Relaxed structures from a DFT study of Cu on Zn's site next to interstitial Li in ZnO (P63mc)

They can include metastable forms, forms that only their symmetry keeps from distorting, and reference structures, such as a clean host or a free molecule. Many lattices were held, and may come from another functional. Learned potentials proposed many of the starting structures, and made any amorphous part.

A supercell with the defect (1 Cu, 1 Li, 70 O and 69 Zn atoms), relaxed in r2SCAN:
141
Lattice="0 11.2078 -5.2115 8.0885 -8.4059 -5.2115 -8.0885 -8.4059 -5.2115" pbc="T T T"
O 0 -9.355 -13.676
O 0.001 -3.791 -13.6
Zn -1.751 -4.746 -13.158
Zn 1.752 -4.746 -13.158
Zn 0.001 -1.848 -13.135
Zn 0 -7.487 -13.047
Zn -3.236 -1.87 -13.027
Zn 3.236 -1.87 -13.027
Li 0 -3.987 -11.643
O -1.651 -4.705 -11.189
O 1.652 -4.705 -11.189
O -1.613 -10.274 -11.064
O 1.613 -10.274 -11.064
O -3.232 -7.477 -11.056
O 0 -7.48 -11.075
O 3.232 -7.478 -11.057
O -3.224 -1.867 -11.055
O -0.001 -1.879 -11.146
O 3.223 -1.867 -11.055
O -4.831 0.918 -11.054
O -1.611 0.927 -11.053
O 1.61 0.926 -11.053
O 4.831 0.918 -11.054
O 0 -13.096 -11.029
Zn -1.626 -12.138 -10.454
Zn 1.626 -12.138 -10.454
Zn -1.601 -6.498 -10.461
Zn 1.601 -6.498 -10.461
Zn -3.162 -3.748 -10.451
Zn 3.162 -3.748 -10.45
Zn -6.467 1.838 -10.479
Zn 6.466 1.838 -10.479
Zn 0 -14.963 -10.393
Zn 0 -9.334 -10.431
Zn -4.847 -0.95 -10.426
Zn 4.847 -0.95 -10.426
Zn -1.623 -0.93 -10.412
Zn 1.622 -0.931 -10.412
Zn -3.229 1.867 -10.425
Zn 0 1.871 -10.423
Zn 3.228 1.867 -10.425
Cu -0.002 -3.001 -9.677
O -1.628 -12.141 -8.471
O 1.629 -12.14 -8.471
O -3.226 -9.349 -8.457
O 0 -9.342 -8.452
O 3.226 -9.349 -8.457
O -1.615 -6.54 -8.475
O 1.616 -6.54 -8.476
O -3.223 -3.736 -8.466
O 3.224 -3.736 -8.466
O -6.462 1.804 -8.505
O 6.462 1.804 -8.505
O -4.799 4.695 -8.505
O 4.799 4.695 -8.505
O -4.844 -6.536 -8.442
O 4.844 -6.536 -8.442
O -6.478 -3.739 -8.446
O 6.479 -3.739 -8.447
O -4.841 -0.953 -8.45
O 4.841 -0.953 -8.45
O -1.62 -0.89 -8.418
O 1.621 -0.89 -8.418
O -3.248 1.885 -8.447
O 0 1.879 -8.444
O 3.248 1.885 -8.447
O -1.609 4.667 -8.433
O 1.609 4.668 -8.433
O 0.001 -3.732 -8.021
Zn -4.837 -10.276 -7.814
Zn -1.613 -10.277 -7.822
Zn 1.613 -10.277 -7.822
Zn 4.838 -10.276 -7.814
Zn -3.221 -7.481 -7.842
Zn 0 -7.467 -7.836
Zn 3.222 -7.482 -7.842
Zn -4.848 -4.656 -7.849
Zn -1.668 -4.713 -7.772
Zn 1.669 -4.713 -7.772
Zn 4.848 -4.656 -7.849
Zn -6.469 -1.867 -7.83
Zn -3.222 -1.878 -7.816
Zn 3.222 -1.879 -7.816
Zn 6.469 -1.867 -7.83
Zn -4.844 0.91 -7.819
Zn 4.844 0.91 -7.819
Zn -1.631 0.979 -7.801
Zn 1.631 0.979 -7.801
Zn -3.221 3.744 -7.799
Zn 0 3.739 -7.799
Zn 3.222 3.744 -7.799
Zn -1.616 6.545 -7.833
Zn 1.616 6.545 -7.833
Zn 0.001 -1.709 -7.626
O -3.217 -7.485 -5.865
O 0 -7.477 -5.854
O 3.217 -7.485 -5.865
O -4.848 -4.657 -5.87
O 4.848 -4.657 -5.87
O -1.622 6.538 -5.85
O 1.622 6.538 -5.85
O 0 9.325 -5.876
O -6.465 -7.471 -5.817
O 6.465 -7.471 -5.817
O -1.643 -4.691 -5.789
O 1.643 -4.691 -5.789
O -3.233 -1.866 -5.836
O 3.233 -1.865 -5.836
O -1.625 0.958 -5.825
O 1.625 0.958 -5.825
O 0 3.741 -5.826
O -3.249 3.753 -5.829
O 3.249 3.753 -5.829
O 0 -1.812 -5.697
Zn -4.821 -6.524 -5.269
Zn 4.821 -6.524 -5.27
Zn -1.612 -6.558 -5.193
Zn 1.612 -6.558 -5.193
Zn -3.244 -3.731 -5.197
Zn 0 -3.745 -5.249
Zn 3.244 -3.731 -5.198
Zn -4.862 -0.934 -5.223
Zn -1.66 -0.896 -5.165
Zn 1.66 -0.896 -5.165
Zn 4.863 -0.933 -5.223
Zn -3.258 1.886 -5.212
Zn 0 1.878 -5.197
Zn 3.258 1.886 -5.212
Zn -1.625 4.676 -5.216
Zn 1.625 4.676 -5.216
Zn 0 7.464 -5.23
O 0 -3.738 -3.251
O -3.242 -3.732 -3.226
O 3.242 -3.732 -3.227
O -1.635 -0.917 -3.195
O 1.636 -0.917 -3.195
O 0 1.868 -3.217
Zn 0 -1.872 -2.645
Zn -1.625 0.955 -2.59
Zn 1.625 0.955 -2.59
Zn 0 3.736 -2.593
